| formula | system | method | remark | relative enthalpy at 298 K (vs. separated reactants) [kJ/mol] |
|---|---|---|---|---|
| product complex (PC) for the ligand exchange WOF4(g) + Al(CH3)3(g) → WO(CH3)F3(g) + Al(CH3)2F(g) | total electron spin 0 | PW6B95-D3(BJ)//ωB97X-D3(BJ) (ωB97X-V for some structures) | not checked against measurements | -187.1 |
| an intermediate of the gas-phase insertion Ti(CH3)Cl3 + SiH2 → Ti(SiH2Cl)(CH3)Cl2 | singlet, with both the old and the new bonds | PW6B95-D3(BJ)//ωB97X-D3(BJ) | not checked against measurements | -142.5 |
| the reactant complex of the gas-phase insertion MoOCl3 + SiH2 → MoO(SiH2Cl)Cl2 | doublet | PW6B95-D3(BJ)//ωB97X-D3(BJ) | not checked against measurements | -67.2 |
| reactant complex of the gas-phase reaction Hf(CH3)2Cp2 + Si(OH)(OSiH3)3 → Hf(CH3)Cp2(OH) + Si(CH3)(OSiH3)3 | singlet; second reactant: a molecular model of a lone silanol; surface modeled: silica | PBE0-D3(BJ)//ωB97X-D3(BJ) | not checked against measurements | -32.3 |